| Crystal | System | Theory | Remark | ¹¹⁵In NMR quadrupolar coupling parameter C_Q [MHz] | ηQ |
|---|---|---|---|---|---|
| amorphous oxide of In and Ga in the atomic ratio 2:1 | In atom (with a share of the trapped electrons; neighbours O at 2.18, 2.24, 2.25 and 2.36 Å; nearest metal In at 3.08 Å; 1.6 Å from the defect) at an O vacancy holding one H (charge -1; as H on metal; the missing O was bonded to 2 In and 2 Ga; nearest metals In at 1.6 Å, In at 2.0 Å, Ga at 2.2 Å, Ga at 3.0 Å and Ga at 3.3 Å) | HSE06 on r2SCAN geometries | such values missed their lab check, which had only other elements; a learned potential made the glass; it may ionize in a larger cell; metals trap two of the electrons, and in HSE06 such forms are almost never as stable as charge +1; includes a lasting rearrangement of the glass | -169 | 0.55 |